Calculated properties

ordered Mg₀.₅Zn₀.₅O (P-3m1) (under uniaxial strain of +2.4% in the [11-20] direction) was studied in WC, where its hole mass (harmonic mean over directions) equals 1.227 m_e.

Within PBEsol, BeZn₂S₂Se (P3m1) is found to have a hole mass (harmonic mean over directions) of 0.379 m_e, a shear modulus (Hill average) of 37.01 GPa, a Young's modulus (Hill average) of 95.77 GPa, an elastic constant C11 of 128.8 GPa and an elastic constant C12 of 51.36 GPa.

LiReO4 (Fd-3m) was studied in PBEsol, where its hole mass (harmonic mean over directions) equals 2.582 m_e.

Within LDA, cinnabar HgTe is found to have a hole mass (harmonic mean over directions) of 0.777 m_e. Measurements on HgTe (zinc blende, F-43m) find a hole mass of 0.42 m_e (single value).

Sc2InAlN4 (Cm) (at 10 GPa) was studied in RPBE, where its hole mass (harmonic mean over directions) equals 0.539 m_e.

Within PBE, beta-CrPO₄ (remark: not the ground state) is found to have a hole mass (harmonic mean over directions) of 2.185 m_e and a largest spin moment on one atom of 3.009 μB. Experimentally, CrPO4 (Cmcm) has an ordered moment of 2.5 μB (β, CrVO4 type, for Cr, neutron diffraction).

Cd₃Br₄Cl₂ (P-1) (-1.2% biaxial strain parallel to (100)) was studied in r2SCAN+D3(BJ) (remark: doubtful), where its hole mass (harmonic mean over directions) equals 1.203 m_e.

Within PBE+D3(BJ), Sr3SiSe (P3m1) is found to have a hole mass (harmonic mean over directions) of 0.520 m_e.

Sc₅InN₆ (Cmmm) (-0.75% biaxial strain parallel to (100)) was studied in PBE, where its hole mass (harmonic mean over directions) equals 0.342 m_e, its energy relative to the unstrained cell equals 1.771 meV/atom and its mean in-plane stress, positive in tension equals -3.060 GPa.

Mg3CdZn2O6 (Cm) was studied in PBEsol+D3(BJ) (remark: doubtful), where its hole mass (harmonic mean over directions) equals 0.943 m_e.

Within r2SCAN, AgAlO₂ (R3m) (at p = 1.5 GPa) is found to have a hole mass (harmonic mean over directions) of 1.387 m_e.

Within LDA, ordered Cd₀.₅Zn₀.₅S (P3m1) is found to have a hole mass (harmonic mean over directions) of 0.397 m_e.

Within PBE, RbCuTiN₂ (P-4m2) is found to have a hole mass (harmonic mean over directions) of 1.446 m_e.

KYS₂ (R-3m) was studied in RPBE, where its hole mass (harmonic mean over directions) equals 0.622 m_e.

Within LDA, BiSbSTe2 (R3m) (-1% biaxial strain in the (0001) plane) is found to have a hole mass (harmonic mean over directions) of 0.063 m_e, an energy relative to the unstrained cell of 1.504 meV/atom and a mean in-plane stress, positive in tension of -0.852 GPa.

Within PBEsol, CaB2PtO6 (R-3) is found to have a hole mass (harmonic mean over directions) of 2.302 m_e.

MgCdTe2 (R3m) (-2% biaxial strain in the (0001) plane) was studied in PBEsol, where its hole mass (harmonic mean over directions) equals 0.250 m_e, its energy relative to the unstrained cell equals 6.026 meV/atom and its mean in-plane stress, positive in tension equals -1.390 GPa.

Within PBEsol, Ag₂KInF₆ (Fm-3m) (remark: doubtful) is found to have a hole mass (harmonic mean over directions) of 4.630 m_e.

PbAs₂S₄ (Pnma) was studied in mBJ (remark: doubtful), where its hole mass (harmonic mean over directions) equals 1.054 m_e.

Within PBE+U, BaSrZr₂O₆ (Imm2) (remark: doubtful) is found to have a hole mass (harmonic mean over directions) of 2.401 m_e.

Within PBE+D3(BJ), ordered Ga₀.₅Al₀.₅P (R3m) (+3% biaxial strain parallel to (11-20)) is found to have a hole mass (harmonic mean over directions) of 0.256 m_e.

Within LDA, MgCd₂S₃ (P6₃mc) (+2% biaxial strain parallel to (10-10)) is found to have a hole mass (harmonic mean over directions) of 0.385 m_e, an energy relative to the unstrained cell of 4.755 meV/atom and a mean in-plane stress, positive in tension of 1.604 GPa.

Within LAK, BeSrF₄ (Pmmn) (remark: doubtful) is found to have a hole mass (harmonic mean over directions) of 4.464 m_e.

ScBiO₃ (Cm) was studied in PBE (remark: doubtful), where its hole mass (harmonic mean over directions) equals 1.676 m_e.